Computed values

## formation of surface-bound cyclopentadiene (C5H6) and H from adsorbed cyclo[CH2CH2CHCHCH] on the Si termination of Mo3Si(110)
harmonic transition-state theory on rev-vdW-DF2 results
remark: this method missed its lab check on barriers
log10(k1/s⁻¹), forward step, T = 200 °C: 5.5
log10(k1/s⁻¹), forward step, T = 300 °C: 6.7
log10(k1/s⁻¹), forward step, T = 400 °C: 7.5
common logarithm of the rate constant of the back reaction in s⁻¹ per site, at 300 °C and unit coverages: 8.9

## gaseous AlCpCl, name: chloro(cyclopentadienyl)aluminium
PBE0-D3(BJ)//ωB97X-D3(BJ) results
remark: not checked against measurements
IP_vert: 7.18 eV
AIE: 5.93 eV
vertical electron affinity (VEA): 0.78 eV
adiabatic EA with rearrangement of the anion: 1.69 eV
vertical detachment energy of the rearranged anion: 2.88 eV

## c-In2O3, H(i) center, lowest-energy structure on the migration pathway
HSE06 results
remark: not checked against measurements
Ω_rel for q = +1 with EF at the valence-band maximum: 3.6 Å³
defect relaxation volume in charge state +1 at EF = E_CBM: 9.6 Å³

## 4-layer stack of H-MoTe2 in AbA BcB CaC AcA stacking, stacking order: bottom → top, anions: uppercase
HSE06 on r²SCAN+rVV10 geometries results
remark: not checked against measurements
calculated energy band gap: 1.3 eV